Relaxed structures from a DFT study of MoCp2Cl2 adsorbed on Mo(110) precovered with 6.8 Cl per nm²

They can include metastable forms and reference structures, such as a clean host or a free molecule. Learned potentials proposed many of the starting structures, and made any amorphous part.

A slab (C10Cl14H10Mo101, net moment 0.2 μB), relaxed in rev-vdW-DF2 with the first 50 atoms held:
135
Lattice="13.6343 0 0 -4.5448 12.8545 0 0 0 27.5" pbc="T T F"
Mo 0 0 6
Mo 2.727 0 6
Mo 5.454 0 6
Mo 8.181 0 6
Mo 10.907 0 6
Mo -0.909 2.571 6
Mo 1.818 2.571 6
Mo 4.545 2.571 6
Mo 7.272 2.571 6
Mo 9.998 2.571 6
Mo -1.818 5.142 6
Mo 0.909 5.142 6
Mo 3.636 5.142 6
Mo 6.363 5.142 6
Mo 9.089 5.142 6
Mo -2.727 7.713 6
Mo 0 7.713 6
Mo 2.727 7.713 6
Mo 5.454 7.713 6
Mo 8.181 7.713 6
Mo -3.636 10.284 6
Mo -0.909 10.284 6
Mo 1.818 10.284 6
Mo 4.545 10.284 6
Mo 7.272 10.284 6
Mo 0.909 1.286 8.226
Mo 3.636 1.286 8.226
Mo 6.363 1.286 8.226
Mo 9.089 1.286 8.226
Mo 11.816 1.286 8.226
Mo 0 3.856 8.226
Mo 2.727 3.856 8.226
Mo 5.454 3.856 8.226
Mo 8.181 3.856 8.226
Mo 10.907 3.856 8.226
Mo -0.909 6.427 8.226
Mo 1.818 6.427 8.226
Mo 4.545 6.427 8.226
Mo 7.272 6.427 8.226
Mo 9.999 6.427 8.226
Mo -1.818 8.998 8.226
Mo 0.909 8.998 8.226
Mo 3.636 8.998 8.226
Mo 6.363 8.998 8.226
Mo 9.089 8.998 8.226
Mo -2.727 11.569 8.226
Mo 0 11.569 8.226
Mo 2.727 11.569 8.226
Mo 5.454 11.569 8.226
Mo 8.181 11.569 8.226
Mo 5.427 0.012 10.426
Mo 7.265 2.578 10.449
Mo 0.911 5.141 10.441
Mo 6.384 5.127 10.419
Mo -2.734 7.734 10.431
Mo 0.015 7.693 10.446
Mo 2.732 7.712 10.444
Mo 8.173 7.706 10.442
Mo -3.625 10.273 10.435
Mo 4.533 10.293 10.437
Mo 6.376 12.842 10.421
Mo 0.005 0.001 10.464
Mo 2.734 0.002 10.476
Mo 1.825 2.564 10.475
Mo 4.555 2.565 10.457
Mo 10.001 2.578 10.497
Mo 12.718 2.576 10.468
Mo -1.81 5.128 10.488
Mo 3.631 5.15 10.466
Mo 9.09 5.145 10.459
Mo 5.445 7.715 10.462
Mo -0.917 10.286 10.468
Mo 1.821 10.282 10.466
Mo 7.272 10.278 10.458
Mo 3.644 12.852 10.462
Mo 2.694 11.616 12.536
Mo 8.2 11.552 12.539
Mo 9.138 1.247 12.574
Mo 0.903 1.3 12.566
Mo 6.379 1.297 12.603
Mo 2.687 3.878 12.574
Mo 5.439 3.869 12.611
Mo 4.601 6.394 12.555
Mo 7.246 6.444 12.616
Mo 10.016 6.394 12.57
Mo -0.943 6.479 12.577
Mo -1.804 8.938 12.565
Mo 0.922 9.017 12.606
Mo 6.34 9.029 12.555
Mo 0.017 11.563 12.642
Mo 3.753 1.244 12.722
Mo 11.76 1.251 12.688
Mo 0.092 3.839 12.68
Mo 10.909 3.85 12.652
Mo 8.076 3.888 12.701
Mo 1.815 6.467 12.686
Mo 3.638 8.996 12.689
Mo 9.084 8.967 12.692
Mo -2.752 11.543 12.657
Mo 5.468 11.566 12.689
Cl 2.051 0.418 14.573
Cl 7.847 2 14.577
Cl 12.24 2.872 14.578
Cl 3.984 3.175 14.578
Cl 9.575 4.934 14.564
Cl 0.25 5.734 14.595
Cl 3.455 7.224 14.581
Cl 7.459 8.098 14.575
Cl -3.007 9.768 14.575
Cl 3.875 10.802 14.565
Cl 7.104 12.295 14.62
Cl 0.416 10.221 14.755
H 5.89 0.008 15.858
C 5.285 0.435 16.653
H 8.128 0.079 16.818
H 6.2 2.481 16.974
H 2.073 10.694 16.973
H -0.78 11.664 17.047
C 5.443 1.743 17.226
C -0.394 12.656 17.266
C 3.278 12.435 17.735
C 2.482 11.244 17.817
C 4.358 1.928 18.135
C 3.577 0.755 18.157
Mo 5.8 0.152 18.832
H 2.734 0.573 18.815
H 4.211 2.794 18.771
C 8.115 0.013 19.046
C 2.288 10.936 19.179
H 8.673 0.901 19.323
H 1.698 10.116 19.574
C 2.931 11.957 19.952
Cl 6.204 1.905 20.465
Cl -0.156 12.071 20.57
H 2.917 12.042 21.034

A slab (C10Cl14H10Mo101), relaxed in rev-vdW-DF2 with the first 50 atoms held:
135
Lattice="13.6343 0 0 -4.5448 12.8545 0 0 0 27.5" pbc="T T F"
Mo 0 0 6
Mo 2.727 0 6
Mo 5.454 0 6
Mo 8.181 0 6
Mo 10.907 0 6
Mo -0.909 2.571 6
Mo 1.818 2.571 6
Mo 4.545 2.571 6
Mo 7.272 2.571 6
Mo 9.998 2.571 6
Mo -1.818 5.142 6
Mo 0.909 5.142 6
Mo 3.636 5.142 6
Mo 6.363 5.142 6
Mo 9.089 5.142 6
Mo -2.727 7.713 6
Mo 0 7.713 6
Mo 2.727 7.713 6
Mo 5.454 7.713 6
Mo 8.181 7.713 6
Mo -3.636 10.284 6
Mo -0.909 10.284 6
Mo 1.818 10.284 6
Mo 4.545 10.284 6
Mo 7.272 10.284 6
Mo 0.909 1.286 8.226
Mo 3.636 1.286 8.226
Mo 6.363 1.286 8.226
Mo 9.089 1.286 8.226
Mo 11.816 1.286 8.226
Mo 0 3.856 8.226
Mo 2.727 3.856 8.226
Mo 5.454 3.856 8.226
Mo 8.181 3.856 8.226
Mo 10.907 3.856 8.226
Mo -0.909 6.427 8.226
Mo 1.818 6.427 8.226
Mo 4.545 6.427 8.226
Mo 7.272 6.427 8.226
Mo 9.999 6.427 8.226
Mo -1.818 8.998 8.226
Mo 0.909 8.998 8.226
Mo 3.636 8.998 8.226
Mo 6.363 8.998 8.226
Mo 9.089 8.998 8.226
Mo -2.727 11.569 8.226
Mo 0 11.569 8.226
Mo 2.727 11.569 8.226
Mo 5.454 11.569 8.226
Mo 8.181 11.569 8.226
Mo 0.007 0.009 10.389
Mo 2.708 0.001 10.43
Mo 1.836 2.555 10.412
Mo 4.539 2.566 10.424
Mo 9.979 2.59 10.447
Mo 6.366 5.138 10.438
Mo 11.79 5.151 10.446
Mo -0.005 7.713 10.425
Mo -3.64 10.296 10.405
Mo 1.83 10.294 10.429
Mo 4.551 10.27 10.418
Mo 3.649 12.849 10.448
Mo 5.454 0 10.516
Mo 10.912 0.005 10.467
Mo -0.905 2.567 10.465
Mo 7.271 2.561 10.484
Mo 0.913 5.15 10.479
Mo 3.638 5.151 10.471
Mo 9.078 5.157 10.459
Mo 2.702 7.723 10.461
Mo 5.455 7.695 10.489
Mo 8.192 7.711 10.459
Mo 10.901 7.713 10.464
Mo -0.891 10.286 10.462
Mo 7.26 10.263 10.47
Mo 11.857 1.22 12.541
Mo 0.06 3.792 12.506
Mo -2.756 11.658 12.515
Mo 3.532 1.323 12.639
Mo 6.352 1.319 12.624
Mo 9.091 1.28 12.636
Mo 2.733 3.852 12.594
Mo 5.471 3.895 12.603
Mo 10.832 3.889 12.636
Mo -0.952 6.461 12.624
Mo 4.5 6.516 12.62
Mo -1.861 8.962 12.584
Mo 0.85 8.976 12.628
Mo 3.619 9.007 12.573
Mo -0.012 11.531 12.612
Mo 0.892 1.341 12.727
Mo 8.199 3.854 12.719
Mo 1.799 6.412 12.685
Mo 7.287 6.373 12.71
Mo 9.899 6.465 12.691
Mo 6.471 9.03 12.685
Mo 9.129 9.072 12.655
Mo 2.844 11.515 12.669
Mo 5.445 11.5 12.692
Mo 8.262 11.629 12.652
H 7.016 7.68 14.181
Cl 7.635 0.408 14.545
Cl 10.639 2.113 14.466
Cl 4.957 2.255 14.499
Cl -1.088 4.614 14.459
Cl 5.658 5.478 14.506
C 7.762 10.004 14.5
Cl 1.327 10.598 14.52
Cl -1.392 12.379 14.515
Cl 0.398 7.45 14.569
C 6.243 10.273 14.558
Cl 2.34 4.864 14.759
Cl 3.713 8.021 14.799
C 6.065 11.698 14.847
Cl -2.903 9.295 14.865
C 8.378 11.285 14.867
Cl 10.191 6.276 15.046
C 7.385 12.277 14.986
Cl 0.726 1.679 15.06
Cl 8.071 3.674 15.084
H 5.573 9.579 15.075
Mo 8.47 8.075 15.206
H 9.394 11.41 15.236
H 12.144 0.399 15.409
H 5.215 12.069 15.425
H 5.675 7.677 16.326
H 7.469 5.664 16.676
C 6.698 7.784 16.674
C 7.638 6.722 16.858
H 6.88 9.993 17.025
C 7.327 9.004 17.055
C 8.843 7.309 17.367
C 8.652 8.714 17.468
H 9.753 6.776 17.624
H 9.396 9.444 17.78

A slab (C10Cl14H10Mo101), relaxed in rev-vdW-DF2 with the first 50 atoms held:
135
Lattice="13.6343 0 0 -4.5448 12.8545 0 0 0 27.5" pbc="T T F"
Mo 0 0 6
Mo 2.727 0 6
Mo 5.454 0 6
Mo 8.181 0 6
Mo 10.907 0 6
Mo -0.909 2.571 6
Mo 1.818 2.571 6
Mo 4.545 2.571 6
Mo 7.272 2.571 6
Mo 9.998 2.571 6
Mo -1.818 5.142 6
Mo 0.909 5.142 6
Mo 3.636 5.142 6
Mo 6.363 5.142 6
Mo 9.089 5.142 6
Mo -2.727 7.713 6
Mo 0 7.713 6
Mo 2.727 7.713 6
Mo 5.454 7.713 6
Mo 8.181 7.713 6
Mo -3.636 10.284 6
Mo -0.909 10.284 6
Mo 1.818 10.284 6
Mo 4.545 10.284 6
Mo 7.272 10.284 6
Mo 0.909 1.286 8.226
Mo 3.636 1.286 8.226
Mo 6.363 1.286 8.226
Mo 9.089 1.286 8.226
Mo 11.816 1.286 8.226
Mo 0 3.856 8.226
Mo 2.727 3.856 8.226
Mo 5.454 3.856 8.226
Mo 8.181 3.856 8.226
Mo 10.907 3.856 8.226
Mo -0.909 6.427 8.226
Mo 1.818 6.427 8.226
Mo 4.545 6.427 8.226
Mo 7.272 6.427 8.226
Mo 9.999 6.427 8.226
Mo -1.818 8.998 8.226
Mo 0.909 8.998 8.226
Mo 3.636 8.998 8.226
Mo 6.363 8.998 8.226
Mo 9.089 8.998 8.226
Mo -2.727 11.569 8.226
Mo 0 11.569 8.226
Mo 2.727 11.569 8.226
Mo 5.454 11.569 8.226
Mo 8.181 11.569 8.226
Mo 10.893 0.024 10.441
Mo 1.831 2.579 10.43
Mo 4.553 2.57 10.43
Mo 9.991 2.579 10.445
Mo 11.811 5.135 10.444
Mo 3.645 5.156 10.428
Mo 6.37 5.151 10.437
Mo 9.077 5.152 10.449
Mo -0.005 7.718 10.443
Mo 5.473 7.69 10.434
Mo 8.167 7.712 10.441
Mo 1.826 10.278 10.403
Mo 7.255 10.275 10.417
Mo -4.538 12.843 10.439
Mo 8.17 0.016 10.476
Mo -0.89 2.578 10.47
Mo 7.281 2.551 10.498
Mo 0.892 5.137 10.463
Mo -2.712 7.714 10.485
Mo 2.725 7.712 10.458
Mo -3.636 10.283 10.471
Mo -0.925 10.278 10.5
Mo 4.542 10.289 10.465
Mo -1.837 12.849 10.481
Mo 0.921 12.852 10.485
Mo 2.709 3.808 12.532
Mo 3.711 8.951 12.508
Mo 8.159 11.635 12.534
Mo 3.651 1.259 12.599
Mo 11.779 1.291 12.569
Mo 5.392 3.875 12.566
Mo 10.863 3.931 12.566
Mo 1.859 6.434 12.571
Mo 9.949 6.42 12.576
Mo 7.218 6.503 12.634
Mo -1.806 8.95 12.649
Mo 9.063 9.077 12.569
Mo 0.056 11.516 12.578
Mo 5.472 11.549 12.583
Mo 0.872 1.321 12.659
Mo 6.357 1.303 12.667
Mo 9.129 1.304 12.734
Mo -0.006 3.868 12.657
Mo 8.206 3.876 12.658
Mo -0.884 6.408 12.665
Mo 4.574 6.351 12.667
Mo 6.422 9.037 12.65
Mo 0.95 9.054 12.664
Mo 2.687 11.526 12.689
Mo -2.745 11.601 12.817
Cl 7.619 0.297 14.576
Cl 5.064 2.403 14.586
Cl 1.421 2.974 14.57
Cl -1.365 4.728 14.578
Cl -0.419 8.034 14.575
Cl -3.191 9.684 14.598
Cl 2.569 9.759 14.566
Cl -1.029 12.313 14.624
Cl -4.341 12.625 14.569
Cl 3.123 6.349 14.733
Cl 10.716 1.513 14.776
Cl 8.543 6.912 14.753
Cl 6.054 10.358 14.751
Cl 8.142 3.733 15.185
H 5.659 5.053 15.325
H 6.042 7.641 15.891
H 10.935 6.459 16.153
C 5.901 5.446 16.31
H 10.589 3.817 16.526
C 6.102 6.822 16.606
Mo 8.095 5.549 16.964
C 10.419 5.998 16.99
C 10.248 4.603 17.195
C 6.076 4.671 17.506
H 5.907 3.603 17.614
C 9.749 6.699 18.033
C 6.483 6.923 17.961
H 9.743 7.776 18.177
C 9.48 4.397 18.373
C 6.439 5.6 18.527
H 6.738 7.84 18.485
H 9.227 3.437 18.814
C 9.196 5.704 18.91
H 6.609 5.35 19.569
H 8.705 5.909 19.854
